First-principles data

With PBEsol, we obtain for ordered AlAs0.75P0.25 in P-43m an enthalpy of formation of -0.47 eV atom⁻¹. Calculations on Li3As in P6/mmm with PBEsol (remark: doubtful: it includes the strain energy of another functional's geometry) yield an enthalpy of formation of -0.58 eV atom⁻¹. Experiment gives Li3As (P63/mmc) a formation enthalpy of -340 kJ/mol. Calculations on C3Si20Sn in P3m1 with MACE-MPA-0 (machine-learned potential) yield an enthalpy of formation of 0.22 eV atom⁻¹. Calculations on the In-Sn-Pb compound In4SnPb3 in I-42m with PBEsol yield an enthalpy of formation of 0.08 eV atom⁻¹. Calculations on the cobalt nickel silicide Co3Ni2Si10 in C2/m with r²SCAN+rVV10 (remark: doubtful: it includes the strain energy of another functional's geometry) yield an enthalpy of formation of -0.45 eV atom⁻¹. With PET-MAD-S 1.6 (machine-learned potential), we obtain for ordered AlAs0.125P0.375Sb0.5 in I-4m2 an enthalpy of formation of -0.41 eV atom⁻¹. With PBE, we obtain for hexagonal barium vanadium trisulfide in P6_3/mmc an enthalpy of formation of -1.38 eV atom⁻¹. Calculations on the Ni-Cu compound NiCu5 in C2/m with LDA (remark: doubtful: it includes the strain energy of another functional's geometry) yield an enthalpy of formation of 0.02 eV atom⁻¹.